First-principles data

With LAK on r²SCAN geometries, we obtain for a Ga atom (bonded to 5 O; 3.38 Å from the defect) at an O vacancy (charge +2; the missing O was bonded to 2 Ga and 1 Zn; nearest metals Ga at 1.6 Å, Ga at 2.4 Å, Zn at 2.8 Å, Ga at 3.4 Å and Ga at 3.6 Å) in amorphous ternary oxide containing gallium and zinc in a mole ratio of 5 to 1 (remark: such values missed their lab check; a learned potential made the glass) a C_Q (e²qQ/h) of ⁷¹Ga of 5.7 MHz. With r2SCAN meta-GGA, we obtain for a Ga atom (bonded to 6 O; to 5 O without the defect; 2.62 Å from the defect) at interstitial H (charge +1; as a hydroxyl; nearest metals Ga at 2.3 Å, Ga at 2.5 Å, Ga at 2.6 Å, Ga at 3.0 Å and Ga at 3.2 Å) in amorphous In-Ga oxide (In:Ga = 1:5) (remark: such values missed their lab check; a learned potential made the glass) a C_Q (e²qQ/h) of ⁷¹Ga of 15.1 MHz and an EFG asymmetry parameter η of 0.77. Calculations on a Ga atom (bonded to 4 O at 1.81 to 1.90 Å) (the higher in coupling of 2 such) in amorphous In-Ga-Zn oxide (In:Ga:Zn = 1:4:1) (defect-free, quenched sample 5) with r²SCAN with semicore states (remark: such values missed their lab check; a learned potential made the glass) yield a C_Q (e²qQ/h) of ⁷¹Ga of 18.2 MHz. Calculations on a Ga atom (bonded to 5 O; 3.84 Å from the defect) at interstitial H (charge -1; as H on metal; nearest metals Ga at 1.6 Å, Ga at 2.5 Å, Ga at 3.0 Å, Ga at 3.2 Å and Ga at 3.3 Å) in amorphous Ga2O3 with LAK on r²SCAN geometries (remark: such values missed their lab check; a learned potential made the glass; usually not the lowest form at this charge; includes a lasting rearrangement of the glass) yield a C_Q (e²qQ/h) of ⁷¹Ga of -9.4 MHz. With HSE06 on r²SCAN geometries, we obtain for a Ga atom (bonded to 4 O; 3.32 Å from the defect) at an O vacancy holding one H (charge +1; as H on metal; the missing O was bonded to 3 Ga; nearest metals Ga at 1.6 Å, Ga at 2.7 Å, Ga at 3.2 Å, Ga at 3.4 Å and Zn at 3.4 Å) in amorphous ternary oxide containing gallium and zinc in a mole ratio of 2 to 1 (remark: such values missed their lab check; a learned potential made the glass) a C_Q (e²qQ/h) of ⁷¹Ga of -30.1 MHz. Calculations on a Ga atom (bonded to 4 O; 3.92 Å from the defect) at an O vacancy (charge +2; the missing O was bonded to 1 In and 2 Ga; nearest metals Ga at 2.0 Å, Ga at 2.1 Å, In at 2.2 Å, Ga at 3.3 Å and Ga at 3.5 Å) in amorphous ternary oxide containing indium and gallium in a mole ratio of 1 to 2 with LAK on r²SCAN geometries (remark: such values missed their lab check; a learned potential made the glass; the sign means little, as η is near 1) yield a C_Q (e²qQ/h) of ⁷¹Ga of -12.8 MHz. With HSE06 on r²SCAN geometries, we obtain for a Ga atom (bonded to 4 O; to 5 O without the defect; 3.81 Å from the defect) at an O vacancy (charge 0; the missing O was bonded to 4 Zn; nearest metals Zn at 1.8 Å, Zn at 1.8 Å, Zn at 1.9 Å, Zn at 3.0 Å and Ga at 3.3 Å) in amorphous Ga-Zn oxide (Ga:Zn = 1:1) (remark: such values missed their lab check; a learned potential made the glass) a C_Q (e²qQ/h) of ⁷¹Ga of 17.6 MHz.